[rev-vdW-DF2] AlBr₂ adsorbed on the ZrAl₃(110) surface, D0₂₃ structure, Al-terminated: smallest bond length between Al of the adsorbate and Zr of the surface = 2.70 Å, shortest adsorbate-surface Al-Al bond length = 2.93 Å, smallest bond length between Br of the adsorbate and Al of the surface = 2.80 Å, length of the longest Al-Br bond within the adsorbed species = 2.41 Å